Calculated properties

Q: What does DFT-HSE06 give for O-deficient site (V_O) with added N close to the a-HfO2/a-SiO2 interface (1.5 Å into the amorphous SiO2 from interface 1) (remark: one site in one model; a metastable level; this method missed its lab check)?
A: The ε(+1/0) − E_VBM, a-HfO2 is 2.09 eV and the ε(0/-1) − E_VBM, a-HfO2 is 1.60 eV.